DFT results

Q: What does r2SCAN give for an O atom (bonded to 2 Ga and 1 Zn; 3.30 Å from the defect) at an O vacancy holding one H (charge +1; as H on metal; the missing O was bonded to 1 In and 2 Zn; nearest metals Zn at 2.0 Å, In at 2.1 Å, Zn at 2.3 Å, Ga at 2.8 Å and Ga at 3.0 Å) in amorphous InGaZnO4 (remark: such values missed their lab check; a learned potential made the glass)?
A: The ¹⁷O NMR quadrupolar coupling parameter C_Q is 6.12 MHz and the quadrupole asymmetry parameter η is 0.18.

Q: What does r2SCAN+rVV10 give for a short-circuited capacitor of tetragonal P4mm KNbO3(001) with Ru-terminated RuAl(001) electrodes (KO-terminated film of 17 cation planes, RuAl electrodes (CsCl structure) coherently strained to the film, sharp interfaces, monodomain) (remark: not checked against measurements)?
A: The mean cation–anion relative polar displacement along the plane normal in the bulk is 0.14 Å.

Task: estimate the r2SCAN + Boltzmann transport result for C54 TiSi2(001) under a thin melt-quenched SiO2 layer (layer of 38 atoms per nm², mean of 2 samples, 157 Å² surface cell, with a the shortest axis and c the longest) (remark: this method missed its lab check on pure metals; a learned potential made the layer; the bare face reconstructs in this cell).
Answer: diffuse scattering fraction 1 - p (0 for specular scattering) 0.730, (ρ_film − ρ0)·t/2 for a thick film with two identical surfaces, averaged over current directions 11.99 μΩ cm nm, dρ/d(1/t) per surface in the thick-film limit, J ∥ [100] 13.37 μΩ cm nm and dρ/d(1/t) per surface in the thick-film limit, J ∥ [010] 10.61 μΩ cm nm

Task: estimate the PBE0-D3(BJ) result for gaseous CrF4.
Answer: energy of the broken-symmetry singlet relative to the triplet 59.0 kJ mol⁻¹

Task: estimate the ωB97M-V/SMD//B3LYP-D4 with no outer waters result for the water-solvated [MoF3(OH)(H2O)2] complex (distorted octahedral, triplet).
Answer: energy of the highest occupied molecular orbital -8.676 eV, LUMO energy (may be a diffuse state) -0.116 eV, gas-to-solution transfer energy (continuum solvent model) -164.5 kJ mol⁻¹ and dipole moment μ 14.25 D

Q: What does r2SCAN+rVV10 + SOC give for substrate-free 1L 2H-WSe2 with one W adatom (remark: the same atoms are lower as another defect; such values missed their lab check)?
A: The (2+/1+) double donor level above the valence band is -0.78 eV, the (2+/1+) double donor level below the conduction band is 2.19 eV, the defect level ε(+2/+1) with respect to the vacuum level is -5.87 eV, the (1+/0) donor level above the valence band is 0.11 eV, the (1+/0) donor level below the conduction band is 1.30 eV and the defect level ε(+1/0) with respect to the vacuum level is -4.98 eV.

Task: estimate the RPBE result for a substitutional Fe dopant (Fe(Al)) in fcc Al (remark: the same calculation in PBEsol missed its lab check).
Answer: isotropic elastic dipole (positive for lattice expansion) -5.5 eV

Q: What does PBEsol ΔSCF on r2SCAN+rVV10 geometries give for a surface Ti atom (bonded to 5 O, and to O of the adsorbate; 1.6 Å below the adsorbate-free surface's top heavy atom) beside intact adsorbed iPrOH on OH-terminated anatase TiO2(001) (4.7 terminal OH nm⁻²) (coverage 0.78 × 10¹⁴ cm⁻²) (remark: the real surface's full reconstruction is left out; its calibration, in a metal, may not carry over; less sure for a transition metal in a compound)?
A: The Ti 2p3/2 XPS binding energy referred to the vacuum level of the surface before adsorption and calibrated to a single measured peak is 463.06 eV.

Q: What does PBE0-D3(BJ) give for gaseous InMe3(PMe3)?
A: The molecular dipole moment is 5.12 D, the energy of the highest occupied molecular orbital is -6.32 eV, the theoretical ε_LUMO − ε_HOMO is 5.83 eV, the zero-point vibrational energy is 575.7 kJ mol⁻¹, the standard molar entropy S°_m(298 K) is 542 J/(mol K) and the harmonic wavenumber of the strongest infrared band is 696 cm-1.

Q: What does r2SCAN + T-matrix and Boltzmann transport give for In at the C position (In(C)) in 4H-SiC (4H phase, defect on the C h site, charge state -1, without free-carrier scattering, orientationally averaged) (remark: this method missed its lab check on dopants that give free carriers; the defect's scattering is probably a little low)?
A: The lattice thermal conductivity at 300 K for a defect concentration of 1 × 10¹⁷ cm⁻³ is 423 W/(m K), the lattice thermal conductivity κL (300 K, 1e18 defects/cm³) is 392 W/(m K), the κL at 300 K with 1 × 10¹⁹ defects/cm³ is 298 W/(m K) and the 300 K lattice thermal conductivity at a defect density of 1E20 cm-3 is 140 W/(m K).

Q: What does scalar-relativistic r2SCAN give for a neutral Sr atom interacting with a neutral Re atom in vacuum (lowest-energy state found, zero impact parameter, as a function of c.m. collision energy) (remark: not checked against measurements)?
A: The minimum interatomic separation R_min in a collision at 300 eV is 0.942 Å, the minimum interatomic separation R_min in a collision at 1000 eV is 0.699 Å and the minimum interatomic separation R_min in a collision at 3000 eV is 0.515 Å.

Q: What does r2SCAN+rVV10 give for Zr-doped wurtzite Zn0.67Mg0.33O with Zr on 2.08% of cation sites and charge-compensating vacancies on 2.08% of cation sites (relaxed lattice parameters and positions (zero stress), one Zn30Mg16ZrO48 SQS, no configurational averaging)?
A: The effective coordination number (ECN) of Zn is 4.0, the average bond distance of Zn to its bonded neighbors is 1.971 Å, the effective coordination number (ECN) of Mg is 4.0, the average bond distance of Mg to its bonded neighbors is 1.964 Å, the effective coordination number (ECN) of Zr is 4.7 and the average bond distance of Zr to its bonded neighbors is 2.036 Å.

Q: What does RPBE + Boltzmann transport give for Al2Mg (space group I41/amd, no. 141) (remark: the same calculation in r2SCAN missed its lab check)?
A: The a-axis electron mean free path at 295 K, ρλ/ρph is 11.8 nm, the electron mean free path λ along c at 295 K, from the ρλ product and the phonon-limited resistivity is 11.5 nm, the current-weighted average electronic mean free path in the a direction at 295 K is 12.4 nm and the c-axis electron mean free path at 295 K (current-weighted average) is 12.3 nm.

Q: What does r2SCAN with semicore states give for a Ga atom (bonded to 4 O at 1.81 to 1.89 Å) in amorphous In-Ga-Zn oxide (In:Ga:Zn = 2:2:1) (defect-free, quenched sample 5) (remark: such values missed their lab check; a learned potential made the glass)?
A: The ⁷¹Ga QCC (C_Q) is 7.2 MHz.

Q: What does transition-state theory on HSE06-D3(BJ)//r2SCAN+rVV10 give for the etch step (*O)2Si(OH)2 + H2O(g) + NH3(g) → (*O)Si(OH)3 + *OH + NH3(g) (H2O breaking the Si-O back bond, with NH3 as the proton's relay; once the site has reacted with 1 H2O) on amorphous SiO2 with 4.1 OH per nm² (at the Si that starts bonded to O at 1.61, O at 1.63, O at 1.63 and O at 1.63 Å, whose 1.63 Å bond breaks, 1.45 nm² cell) (remark: r2SCAN+rVV10 missed its lab check on barriers; a higher saddle may lie on the way; one patch of a glass that a learned potential made; one site of one small amorphous model; the products lie above the transition state; the surface is metastable, as it has a lower form)?
A: The log10(k/s⁻¹) for barrier crossing from the adsorbed state at 25 °C is -8.2, the log10(k/s⁻¹) for barrier crossing from the adsorbed state at 250 °C is 0.5 and the log10(k/s⁻¹) for barrier crossing from the adsorbed state at 600 °C is 5.2.

Task: estimate the RPBE//rev-vdW-DF2 result for the reaction CCN* → CN* + C* on Ru/Si-terminated CsCl-type RuSi(110).
Answer: activation energy (Ea) relative to the adsorbed reactant state 1.46 eV

Task: estimate the one-shot HSE06 on r2SCAN+rVV10 orbitals and geometries result for a free-standing HfO2 slab (parent phase: polar orthorhombic Pca21, orientation: (001), cation layers: 6) (bulk P ∥ c, 1×2 cell, 2 × [OH⁻(ads) on the +P face, H⁺(ads) on the −P face] + 2 La_Hf + 1 V_O per 52 Å² cell, central layers doped) (remark: not checked against measurements; the doped film is only metastable).
Answer: La dissolution energy from hexagonal-phase La2O3, with monoclinic HfO2 as by-product 0.077 eV per La

Task: estimate the a collision-limit estimate on CCSD(T)//PBE0-D3(BJ) result for the gas-phase reaction CoI → Co + I (remark: not checked against measurements; spin-orbit coupling is treated only roughly; a large T1 diagnostic).
Answer: log10 of the upper limit to the high-pressure-limit rate constant (s⁻¹) at 200 °C -8.7, log10 of the upper limit to the high-pressure-limit rate constant (s⁻¹) at 300 °C -4.6 and log10 of the upper limit to the high-pressure-limit rate constant (s⁻¹) at 400 °C -1.7

Task: estimate the rev-vdW-DF2 result for SO2 on the bare RuAl(110) surface (intact molecule, surface coverage 1.00 nm^-2) (remark: the same calculation in r2SCAN+rVV10 missed its lab check).
Answer: adsorption energy, negative when adsorption is favourable -2.27 eV

Task: estimate the optB88-vdW//rev-vdW-DF2 result for the SiH adlayer on the Si-terminated TaSi2(10-12) surface (slab cell with a surface area of 1.53 nm²) (remark: not checked against measurements; the surface itself rearranges).
Answer: mean formation energy per adsorbate at 7.9 per nm², against SiH4(g) and H2(g) -0.37 eV and mean formation energy per adsorbate at 11.8 per nm², against SiH4(g) and H2(g) -0.18 eV

Q: What does HSE06+rVV10 on r2SCAN+rVV10 geometries give for one Ag atom on free-standing monolayer 1H-WSe2 with O in place of one Se of the upper face (remark: the same calculation in r2SCAN+rVV10 missed its lab check)?
A: The binding energy at the most stable site, relative to the free atom (positive = bound) is 0.66 eV, the energy at the penetration transition state, referenced to the free atom is 3.62 eV, the energy change from an adatom on the pristine sheet to the most stable site is -0.05 eV and the energy at the top of the pass-through path measured from the adatom state on the pristine monolayer is 4.23 eV.

Task: estimate the harmonic transition-state theory on RPBE//rev-vdW-DF2 result for Al(CH3)3Cl(a) → Al(CH3)3(a) + Cl(a) on the Al-terminated (110) face of Al3Ta (remark: only an estimate, as no saddle converged).
Answer: log10(kf/s⁻¹) at 200 °C 10.8, log10(kf/s⁻¹) at 300 °C 11.3, log10(kf/s⁻¹) at 400 °C 11.6 and log10(k_rev/s⁻¹) at 300 °C, per site at unit coverages 11.3

Q: What does r2SCAN give for C at the O position paired with Si at the Hf position (C(O)–Si(Hf)) in monoclinic HfO2 (space group P21/c, no. 14) (energetically preferred configuration in each charge state) (remark: its two charges lie on unlike sites or axes; not checked against measurements)?
A: The (2+/2−) transition level above the valence band is 2.58 eV, the linear pressure coefficient of ε(+2/-2) − E_VBM is 16 meV/GPa and the pressure coefficient of EC − ε(+2/-2) is -10 meV/GPa.

Task: estimate the r2SCAN+rVV10 result for adsorption system of NH3 on hydroxylated Al2O3(0001) (α phase), 15.3 bridging OH nm^-2 (intact molecule, surface coverage 0.73 nm^-2).
Answer: minimum H-bond length, surface O-H···N (H···acceptor distance) 1.80 Å and largest Δd(N-H) on adsorption 0.003 Å